First-principles data

Cr2FeKO8 [No. 12] by r²SCAN+U => b-axis electron effective mass 1.2 mₑ, electron effective mass perpendicular to the bc plane 10 mₑ, effective mass of electrons along the crystallographic c axis 41 mₑ
AgCl6KSc [No. 5] by r²SCAN+rVV10 => b-axis electron effective mass 7.4 mₑ, m_e* along a 18 mₑ
O4VZr [No. 12] by r²SCAN+U => b-axis electron effective mass 4.9 mₑ, effective mass of electrons along the crystallographic c axis 7.8 mₑ
Ca2HfO6Zr [No. 14] by r²SCAN => m_e* at 3° from the ab-plane normal 0.78 mₑ, b-axis electron effective mass 1.0 mₑ, electron effective mass at 3° from the a axis 1.3 mₑ